First-principles data

Task: estimate the r2SCANh result for Li7P3S11 (P-1).
Answer: calculated VBM–CBM gap 3.7 eV

Q: What does r2SCAN+rVV10 give for orthorhombic Ca₃Bi₂O (Cmcm)?
A: The cell volume per atom is 26 Å3/atom.

Task: estimate the DFT (r2SCAN) result for orthorhombic Sr₃Cd₂Pb₂ (Immm).
Answer: net magnetic moment μ 0.0 μ_B/atom

Task: estimate the r2SCAN+rVV10 result for Y2TiSnO6 (P21/m).
Answer: cell volume per atom 14 Å3/atom